Calculated properties

TiNbSi (space group P-62m) / DFT (r2SCAN) / reflectance at 450 nm: 42 % / reflectance at 550 nm: 61 % / reflectance at 633 nm: 63 % / reflectance at 650 nm: 63 %
Sc₂Pd₂Al (space group C2/c, no. 15) / DFT (r2SCAN) / reflectance at 450 nm: 43 % / reflectance at 550 nm: 50 % / reflectance at 633 nm: 59 % / reflectance at 650 nm: 60 %
Ni₂PdTe₂ (space group C2/c, no. 15) / DFT (r2SCAN) / reflectance at 450 nm: 45 % / reflectance at 550 nm: 52 % / reflectance at 633 nm: 60 % / reflectance at 650 nm: 61 %
Y₂ScAgN (space group P4/mmm, no. 123) / DFT (r2SCAN) / reflectance at 450 nm: 38 % / reflectance at 550 nm: 43 % / reflectance at 633 nm: 34 % / reflectance at 650 nm: 33 %